{"formula": "InGa₂YSc₂N₆", "sg": "Amm2", "xc": "PET-OMat-S (machine-learned potential)", "remark": "doubtful: the cell and its end members may not have kept one structure", "energy of mixing from InGa2Sc3N6 and InGa2Y3N6 in the Amm2 structure [meV/atom]": 10.84}